DFT results

At the DFT (r2SCAN) level, a Ga atom (neighbours O at 1.81, 1.83, 1.90 and 1.93 Å; nearest metal Ga at 2.74 Å; 2.48 Å from the defect) at interstitial H (charge +1; as a hydroxyl; nearest metals Ga at 2.5 Å, Ga at 2.5 Å, Ga at 2.8 Å, Zn at 3.1 Å and Zn at 3.3 Å) in amorphous gallium-zinc oxide (5:1 Ga:Zn) (remark: such values missed their lab check; a learned potential made the glass) shows a NQCC C_Q for Ga-71 of -28.3 MHz and an EFG asymmetry parameter η of 0.62.
According to DFT (r2SCAN), a Ga atom (bonded to 4 O; 3.34 Å from the defect) at interstitial H (charge -1; as H on metal; nearest metals Ga at 1.7 Å, Ga at 1.9 Å, Ga at 2.8 Å, Ga at 3.2 Å and Ga at 3.3 Å) in amorphous-phase Ga₂O₃ (remark: such values missed their lab check; a learned potential made the glass; usually not the lowest form at this charge) has a NQCC C_Q for Ga-71 of -20.3 MHz and an EFG asymmetry parameter η of 0.46.
At the DFT (r2SCAN) level, a Ga atom (bonded to 5 O at 1.83 to 2.18 Å) in amorphous indium-gallium oxide (1:5 In:Ga) (defect-free quenched configuration #3) (remark: such values missed their lab check; a learned potential made the glass) shows a NQCC C_Q for Ga-71 of -19.9 MHz and an EFG asymmetry parameter η of 0.42.
According to HSE06 on r2SCAN geometries, a Ga atom (bonded to 4 O; 3.90 Å from the defect) at interstitial H (charge -1; as H on metal; nearest metals Ga at 1.6 Å, Zn at 2.1 Å, Zn at 2.8 Å, Ga at 2.9 Å and Zn at 3.5 Å) in amorphous gallium-zinc oxide (2:1 Ga:Zn) (remark: such values missed their lab check; a learned potential made the glass; usually not the lowest form at this charge; includes a lasting rearrangement of the glass) has a NQCC C_Q for Ga-71 of 34.3 MHz.